Simulation summary

## Y4PtInGe4 (C2/m)
r²SCAN results
states at Fermi level with spin-orbit coupling: 0.40 per eV per atom

## V6AuAl5 (Immm)
r²SCAN results
resistivity times mean free path along worst axis: 43.2 ×10⁻¹⁶ Ω m²

## BaSe2 (Cm)
r2SCAN+rVV10 results
nearest neighbours (Se–Se): 2.42 Å
nearest neighbours (Ba–Se): 3.15 Å

## AcFePtO6 (P312)
r2SCAN+U shifted to the HSE06 gap results
refractive index at long wavelengths: 2.74
electronic permittivity: 7.51
refractive index at 589 nm: 2.63
birefringence at long wavelengths: 0.354
birefringence at 589 nm: 0.710
onset of direct absorption at 1 per μm: 1.71 eV